First-principles data

Crystal & System & Method & Remark & Result \\
\hline
an O vacancy near the interface of amorphous Y2O3 on amorphous SiO2 & 5.6 Å into the amorphous SiO2 from interface 1, at a site bonded to 2 Si & HSE06 & one site in one model; this method missed its lab check & one third of the trace of the 29Si hyperfine tensor A, atom with the most spin, charge state +1 -1232.4 MHz \\
a Si vacancy near the interface of SiO2 on Si0.5Ge0.5(001) strained to Si & 7.9 Å into the Si0.5Ge0.5 from interface 1, at a site bonded to 2 Ge + 2 Si & HSE06 & one site in one model; this method missed its lab check & one third of the trace of the 29Si hyperfine tensor A, atom with the most spin, charge state -1 -525.0 MHz \\